DFT results

At the PBEsol level, a Bi_W center (next to 2 Mo and 6 W) in TaW₅Mo₂ (Pm) (1 out of 20) shows a lattice constant a of 2.758 Å, a lattice constant b of 4.482 Å, a lattice constant c of 10.40 Å, a mean distance from the doped site to its 8 nearest neighbours of 2.824 Å and a change in volume per atom of 1.343 %. At the PBEsol level, the TaGeSi(0001) surface (P3₂12) (6.6 Å thick) shows a surface energy of 2.29 J/m2. According to PBE, Si substituting for P in a sheet of MnPTe3 (1 in 6) has a lattice constant a of 6.824 Å, a height between the outermost atoms of 3.620 Å, a mean distance from the doped site to its 4 nearest neighbours of 2.451 Å and a change in area per atom of 0.179 %. At the PET-OMat-S (machine-learned potential) level, Fe2CoPd (P4/mmm) shows a shear modulus (Hill average) of 58.59 GPa, a Young's modulus (Hill average) of 157.7 GPa, an elastic constant C11 of 229.0 GPa, an elastic constant C12 of 110.6 GPa, an elastic constant C13 of 158.5 GPa and an elastic constant C33 of 232.0 GPa. At the r2SCAN level, GeSi3O8 (Immm) shows a computed widest gap near the Fermi level of 4.769 eV and a computed gap between filled and empty levels of 4.769 eV. According to PET-OMat-S (machine-learned potential), InAlSb₂ (Cm) has a volume of 26.1 Å³/atom. At the r2SCAN level, BaCaHfZrO₆ (I-4) shows a formation energy of -3.65 eV/atom. At the PBE level, MgCdTe₂ (I-42d) (remark: doubtful: it includes the strain energy of another functional's geometry) shows a formation energy of -0.66 eV/atom. According to r²SCAN+D4, In₃Ga₂P₂As₃ (R3m) (remark: doubtful: the gap is so narrow that the bands may be inverted) has an electron effective mass of 0.04 m_e. At the GLLB-SC level, PbCdSSe (P6₃mc) shows an electron effective mass of 0.35 m_e. At the PBE level, the h-TiAl₂(010) surface (6.1 Å thick) shows a mean distance to the nearest neighbour of 2.741 Å, a distance between the film's outermost nuclei of 4.215 Å and a shortest distance between two atoms of 2.695 Å. According to PBEsol, an In_Zn center in YZnGaO₄ (R3m) (1 out of 4) has a lattice constant a of 3.458 Å, a lattice constant c of 25.54 Å, a mean distance from the doped site to its 4 nearest neighbours of 2.135 Å and a change in volume per atom of 2.836 %. At the r2SCAN level, the (11-20) surface of TiNbC2 (R-3m) (4.6 Å film) (remark: doubtful: it includes the strain energy of another functional's geometry) shows a surface energy of 3.65 J/m2. According to AM05, Ba₃SrSn₄O₁₂ (Pmm2) (remark: doubtful: it includes the strain energy of another functional's geometry) has a formation energy of -2.20 eV/atom. According to LDA, a 2D form of Bi₃SbTe₆ (Cm) (2L) has an electron affinity of 4.45 eV. At the HSE06@PBE level, the Na₃PN₂O₆(010) surface (Imm2) (15.7 Å thick) shows an electron affinity of 2.33 eV. At the PBE level, a neutral V_Hf center in HfZrO₄ (Pmmn) (pure-element reservoirs, 48-atom supercell) (remark: doubtful: it includes the strain energy of another functional's geometry) shows a formation energy of 17.11 eV. At the HSE06@PBE level, the (010) surface of Al2GaP2As (Imm2) (5.9 Å film) shows a computed band gap of 0.86 eV. According to MS2, the (100) surface of ScNbSi2 (Pmn21) (3.7 Å film) has an ionization potential of 4.16 eV. At the PBEsol level, the InTl₂GaSe₄(110) surface (P2/m) (13.6 Å thick) shows an electron affinity of 3.61 eV. According to PBE, Bi substituting for Te (site 3 of 3) in W2SeTe3 (P3m1) (1 in 12) (remark: doubtful: it includes the strain energy of another functional's geometry) has a substitution energy of 1.46 eV. According to HSE06@PBE, the HgZn₂S₂Se(100) surface (Imm2) (7.9 Å thick) has a computed smallest direct gap of 2.554 eV. According to LDA, a 2D form of MoAsBr (R3m) (1 monolayer) (remark: doubtful) has an ionization potential of 6.05 eV. At the SevenNet-l3i5 (machine-learned potential) level, CrMo₃C₂N₂ (P-6m2) (remark: without LO-TO splitting) shows a highest zone-center phonon of 753 cm-1. According to EAM (force field), Co2NiFe (P4/mmm) has a volume of 11.2 Å³/atom. According to SevenNet-0 (machine-learned potential), the (001) surface of IrPd2NiGe2 (P-4m2) (6.4 Å film) has a surface energy of 0.94 J/m2. At the r²SCAN+D3(BJ) level, RbKBi₄ (I-4m2) (remark: doubtful: it includes the strain energy of another functional's geometry) shows an energy of mixing from KBi2 and RbBi2 in the Fd-3m structure of 1.770 meV/atom. At the r²SCANh level, a Sb_Te center in Cd₃TeS₂ (Cm) (1 out of 6) (remark: doubtful: the result may have an error that comes from the set-up or the analysis) shows a computed widest gap near the Fermi level of 0.968 eV. At the PET-OMAD-S (machine-learned potential) level, Ga₂PN (P-4m2) shows a volume of 15.4 Å³/atom. According to r2SCAN, the B11 ZrAg(001) surface (P4/nmm) (19.6 Å thick) (remark: doubtful: it includes the strain energy of another functional's geometry) has a surface energy of 2.48 J/m2. At the GFN1-xTB (tight binding) level, Ga3Al4P2As5 (Cm) shows a shear modulus (Hill average) of 31.77 GPa, a Young's modulus (Hill average) of 81.87 GPa, a Poisson's ratio (Hill average) of 0.288 and a Vickers hardness (empirical estimate) of 4.798 GPa. At the PBEsol level, the (11-20) surface of GeSi2 (P-3m1) (7.8 Å film, hydrogen-capped) shows an electron affinity of 3.52 eV.